- OH-functionalized amorphous SiO$_{2}$ (4.1 groups/nm²), reaction O-H* + O-Nb(NtBu)(NEt2)2* → (O)2Nb(NtBu)(NEt2)* + HNEt2 (later ligand exchange; following O-H* + Nb(NtBu)(NEt2)3 → O-Nb(NtBu)(NEt2)2* + HNEt2; the grafted Nb is bonded to one O of the surface), in-plane supercell area of 1.45 nm²: HSE06-D3(BJ)//r2SCAN+rVV10 (remark: r2SCAN+rVV10 missed its lab check on barriers; may be largely strain; one patch of a glass that a learned potential made) activation barrier (from the start of the path) 0.37 eV, reverse barrier (from the adsorbed products) 0.58 eV, overall barrier (largest rise from any state to a later one, desorption included) 0.51 eV